Simulation summary

## CeB6 (space group Pm-3m), +1% uniaxial strain along [111]
SevenNet-l3i5 (machine-learned potential) results
elastic strain energy: 0.474 meV atom⁻¹
uniaxial stress (tension positive): 1.513 GPa

## PbSnSeTe (space group P4/mmm), biaxially strained by +3% in the (001) plane
PBEsol results
elastic strain energy: 20.38 meV atom⁻¹
mean biaxial stress (tension positive): 3.376 GPa

## Sr2TiHfO6 (space group Amm2), biaxially strained by -2% in the (001) plane
PBE results
elastic strain energy: 11.05 meV atom⁻¹
mean biaxial stress (tension positive): -6.543 GPa

## B1 RbF, biaxially strained by -3% in the (110) plane
PBE+D4 results
elastic strain energy: 6.745 meV atom⁻¹
mean biaxial stress (tension positive): -1.607 GPa

## ZrPtSi (space group Pnma), +2.25% biaxial strain in (001), no Poisson relaxation
PET-OMAD-S (machine-learned potential) results
elastic strain energy: 19.42 meV atom⁻¹
mean biaxial stress (tension positive): 8.155 GPa

## BaSrZr2O6 (space group Amm2), +1% uniaxial strain along [001]
PBEsol results
elastic strain energy: 0.788 meV atom⁻¹
uniaxial stress (tension positive): 1.917 GPa

## RhAuPb4 (space group I422), +1% biaxial strain in the (001) plane
PET-OMat-S (machine-learned potential) results
elastic strain energy: 1.264 meV atom⁻¹
mean biaxial stress (tension positive): 0.804 GPa

## In2Ga6Te3Se5 (space group P3m1), +3.6% shear strain between [1-100] and [0001]
r²SCAN+D3(BJ) results
elastic strain energy: 0.977 meV atom⁻¹
tangential stress: 0.272 GPa

## CdHgS2 (space group Cm), -0.5% uniaxial strain parallel to [100]
PBEsol results
elastic strain energy: 0.115 meV atom⁻¹
uniaxial stress (tension positive): -0.237 GPa

## VWC (space group Pmn21), -1.6% uniaxial strain along [100]
MACE-MPA-0 (machine-learned potential) results
elastic strain energy: 3.222 meV atom⁻¹
uniaxial stress (tension positive): -5.352 GPa

## WSSe, 2D sheet, +0.75% in-plane biaxial strain
PBE results
elastic strain energy: 1.600 meV atom⁻¹
average in-plane stress (tensile positive): 1.166 N/m

## W2Se3S, 2D sheet, +4.8% in-plane biaxial strain
PET-OMAD-S (machine-learned potential) results
elastic strain energy: 64.23 meV atom⁻¹
average in-plane stress (tensile positive): 6.451 N/m

## K3Ta2NbO9 (space group P4/mmm), biaxially strained by +2% in the (110) plane
MACE-MPA-0 (machine-learned potential) results
elastic strain energy: 10.80 meV atom⁻¹
mean biaxial stress (tension positive): 6.386 GPa

## HfPtSe3Te (space group P3m1), +2% biaxial strain in (0001), no Poisson relaxation
optB88-vdW results
elastic strain energy: 9.116 meV atom⁻¹
mean biaxial stress (tension positive): 2.774 GPa

## orthorhombic tridymite (SiO2) (space group C2221), -4.5% axial strain along [010] at fixed cross-section
PBE results
elastic strain energy: 8.238 meV atom⁻¹
uniaxial stress (tension positive): -3.430 GPa

## GeBr4 (space group P-43m), +4.5% biaxial strain in (001), no Poisson relaxation
SevenNet-0+D3(BJ) (machine-learned potential) results
elastic strain energy: 4.525 meV atom⁻¹
mean biaxial stress (tension positive): 0.357 GPa

## lonsdaleite Ge, +0.5% uniaxial strain parallel to [11-20]
Tersoff (force field) results
elastic strain energy: 0.253 meV atom⁻¹
uniaxial stress (tension positive): 0.717 GPa

## NbCoAl2 (space group P4/mmm), +2.25% shear deformation between [110] and [001]
PET-OMat-S (machine-learned potential) results
elastic strain energy: 2.324 meV atom⁻¹
tangential stress: 2.264 GPa

## TiSiO4 (space group I-4), -0.5% biaxial strain in the (110) plane
PBE results
elastic strain energy: 0.332 meV atom⁻¹
mean biaxial stress (tension positive): -0.423 GPa

## GeSe, 2D sheet, +1.5% in-plane biaxial strain
PET-OMat-S (machine-learned potential) results
remark: doubtful: it relaxed to a cell whose proportions differ from the given one's by over 8%
elastic strain energy: 2.788 meV atom⁻¹
average in-plane stress (tensile positive): 0.660 N/m

## SnGeSi2O8 (space group Pm), -0.75% biaxial strain in the (100) plane
PBEsol results
elastic strain energy: 1.583 meV atom⁻¹
mean biaxial stress (tension positive): -3.239 GPa

## Ti4Co7Ge3Si3 (space group R3m), -2% biaxial strain in the (0001) plane
PBEsol results
elastic strain energy: 13.92 meV atom⁻¹
mean biaxial stress (tension positive): -9.272 GPa

## BaYAgCuO5 (space group P4mm), biaxially strained by +0.5% in the (001) plane
PET-OMat-S (machine-learned potential) results
elastic strain energy: 0.505 meV atom⁻¹
mean biaxial stress (tension positive): 1.160 GPa

## zinc blende AlAs (space group F-43m), biaxially strained by -3% in the (110) plane
LDA results
elastic strain energy: 19.90 meV atom⁻¹
mean biaxial stress (tension positive): -4.830 GPa

## rhombohedral KAsF6 (space group R-3), -1.5% uniaxial strain along [11-20]
PBE results
elastic strain energy: 0.283 meV atom⁻¹
uniaxial stress (tension positive): -0.198 GPa

## MgZn2O3 (space group P-3m1), +3% biaxial strain in the (0001) plane
PBE results
elastic strain energy: 17.00 meV atom⁻¹
mean biaxial stress (tension positive): 8.691 GPa

## LaBiAl2O6 (space group P42/mcm), +1.5% axial strain along [100] at fixed cross-section
PET-OMat-S+D3(BJ) (machine-learned potential) results
elastic strain energy: 2.593 meV atom⁻¹
uniaxial stress (tension positive): 5.001 GPa

## Cs4H4Se3SO16 (space group P1), +2.25% shear strain between [100] and [010]
MACE-MPA-0 (machine-learned potential) results
elastic strain energy: 0.138 meV atom⁻¹
tangential stress: 0.103 GPa

## Sn2PbSi (space group Pmm2), biaxially strained by -0.75% in the (001) plane
MACE-MPA-0 (machine-learned potential) results
elastic strain energy: 0.389 meV atom⁻¹
mean biaxial stress (tension positive): -0.258 GPa

## BaSrHf2O6 (space group Imm2), +1.12% shear deformation between [100] and [010]
MACE-MPA-0 (machine-learned potential) results
elastic strain energy: 0.500 meV atom⁻¹
tangential stress: 0.989 GPa

## La3Sc3Tl2C2 (space group P-4m2), +3% biaxial strain in the (001) plane, other dimensions held
PET-OMat-S (machine-learned potential) results
elastic strain energy: 18.01 meV atom⁻¹
mean biaxial stress (tension positive): 3.783 GPa

## marcasite-type OsP2 (space group Pnnm), -1% uniaxial strain along [100]
PBEsol results
elastic strain energy: 1.644 meV atom⁻¹
uniaxial stress (tension positive): -3.577 GPa